First-principles data

At the DFT-r2SCAN level, tetragonal Nb2VRh (P4_2/mmc, #131) shows a lattice parameter a of 5.049 Å and a lattice parameter c of 4.997 Å.